Calculated properties

orthorhombic Ag2GeS2Se(110) surface (Cmc21, no. 36), 12.0 Å film by PET-OMat-S (machine-learned potential) => surface energy 0.21 J/m²
monoclinic PtBa2As2(010) surface (C2/m, no. 12), 6.4 Å film by WC => work function 2.35 eV
ScPd2Cu, (100) film, about 10 Å thick ({110} on the underlying tetragonal axes), with Au for the outermost Cu by GGA-PBEsol => mean distance to the nearest neighbour 2.667 Å, height between the outermost atoms 8.365 Å, distance from a replaced site to the nearest atom of the rest of the film 2.784 Å
tetragonal ZrMgSb(001) surface (P4/nmm, no. 129), 14.7 Å film by DFT-LDA => density of states within about 0.2 eV of the Fermi level 0.329 states/eV per atom
hexagonal AlCrTaC (P-6m2, no. 187) by r2SCAN+rVV10 => magnetic moment 0.47 μB per atom
monoclinic AgKCl3 (C2/c, no. 15) by SCAN => theoretical band gap 0.00 eV
orthorhombic NiVGe(110) surface (Pnma, no. 62), 9.3 Å film by r²SCAN => surface energy 2.12 J/m²
tetragonal Ag3SiTe4(100) surface (I-42m, no. 121), 15.4 Å film by MACE-MPA-0 (machine-learned potential) => surface energy 0.26 J/m²
tetragonal Al3GaLa(100) surface (I4mm, no. 107), 6.4 Å film by BEEF-vdW => density of states within about 0.2 eV of the Fermi level 0.355 states/eV per atom
tetragonal NbRbFr2Te4(100) surface (I-42m, no. 121), 9.2 Å film by HSE (remark: doubtful: the cells may differ in a second way, such as a distortion that only some of them made, so their differences needn't come from the stated change) => theoretical smallest direct gap 1.933 eV
triclinic Nb2Cu3O8(001) surface (P-1, no. 2), 5.8 Å film by r²SCAN (remark: not the ground state) => electron affinity 6.11 eV
orthorhombic ZrFe2O5 (Cmcm, no. 63), neutral Fe vacancy defect, 48-atom cell by DD-RSH-CAM (remark: doubtful) => theoretical widest gap near the Fermi level 2.492 eV
FeMoO4Cl (P4/nmm), sheet, 1 layer by HSE03 (remark: not the ground state) => magnetic moment 0.71 μB per atom
cubic FeRu2Ta (Fm-3m, no. 225), neutral Ru-on-Ta antisite defect, 32-atom cell, from the pure elements by MACE-MPA-0 (machine-learned potential) => formation energy 2.29 eV
tetragonal AgCa2(100) surface (I4/mmm, no. 139), 3.7 Å film by r²SCAN => theoretical band gap 0.00 eV
hexagonal CuSc6TeSe (P-6, no. 174) by HISS => theoretical band gap 0.00 eV